First-principles data

rev-vdW-DF2 run on bare Cu(100) substrate, ordered monolayer of the phosphonic acid C4H11O3P (R-PO(OH)2 → RPO3H* + ½ H2, R = butyl), 4.51 molecules per nm², 2 per cell (remark: this kind of calculation missed its lab check; such tilts were far too large) finished: mean tilt of the tails from the surface normal = 38 degrees
rev-vdW-DF2 run on 4H-SiC(0001), with one OH on each top Si atom, ordered monolayer of the silanetriol C18H40O3Si (O-H* + R-Si(OH)3 → O-Si(OH)2R* + H2O, R = octadecyl), 4.88 molecules per nm², 2 per cell (remark: this kind of calculation missed its lab check; on the hexagonally stacked one of this polytype's two terraces; such tilts were far too large; the silanes aren't cross-linked) finished: mean tilt of the tails from the surface normal = 28.5 degrees
rev-vdW-DF2 run on bare wurtzite ZnO(10-10), ordered monolayer of the thiol C8H18S (R-SH → RS* + H*, R = octyl, H* on a surface anion), 4.47 molecules per nm², 3 per cell (remark: this kind of calculation missed its lab check; such tilts were far too large) finished: mean tilt of the tails from the surface normal = 35 degrees
rev-vdW-DF2 run on bare W(110), ordered monolayer of the thiol C11H24OS (R-SH → RS* + ½ H2, R = 11-hydroxyundecyl), 4.04 molecules per nm², 2 per cell (remark: this kind of calculation missed its lab check; such tilts were far too large) finished: mean tilt of the tails from the surface normal = 46.5 degrees
rev-vdW-DF2 run on bare monoclinic HfO2(001) substrate, ordered monolayer of the thiol C6H6S (R-SH → RS* + H*, R = phenyl, H* on a surface anion), 2.53 molecules per nm², 2 per cell (remark: this kind of calculation missed its lab check; such tilts were far too large; includes a rearrangement of the surface) finished: mean tilt of the tails from the surface normal = 47.5 degrees
rev-vdW-DF2 run on clean anatase TiO2(101) surface, ordered monolayer of the alcohol C8H18O (R-OH → RO* + H*, R = octyl, H* on a surface anion), 3.45 molecules per nm², 2 per cell (remark: this kind of calculation missed its lab check; such tilts were far too large; protons moved, so the layer isn't quite the equation's product) finished: mean tilt of the tails from the surface normal = 52.5 degrees
rev-vdW-DF2 run on bare Co(0001), ordered monolayer of the amine C12H27N (R-NH2 → RNH2*, R = dodecyl), 5.44 molecules per nm², 2 per cell (remark: this kind of calculation missed its lab check; such tilts were far too large) finished: mean tilt of the tails from the surface normal = 22 degrees
rev-vdW-DF2 run on Si(111):H (1 H per topmost Si), ordered monolayer of the alkyne C12H5F17 (Si-H* + R-C≡CH → Si-CH=CHR*, R = 1H,1H,2H,2H-perfluorodecyl), 3.13 molecules per nm², 2 per cell (remark: this kind of calculation missed its lab check; such tilts were far too large) finished: mean tilt of the tails from the surface normal = 41 degrees